- aqueous-phase [Si(C₉H₆NO)(OH)₃], trigonal bipyramidal, singlet, ligand bound by 1 phenolic O and 1 ring N; ligand, in any protonation state: 8-hydroxyquinolinate: ωB97M-V/SMD//B3LYP-D4 with no outer waters Wiberg bond order from Si to the ligand's phenolic O 0.59, WBI(Si–N_ring) 0.38, WBI_min(Si–OH) 0.65, max Wiberg BO for Si–hydroxo bonds 0.71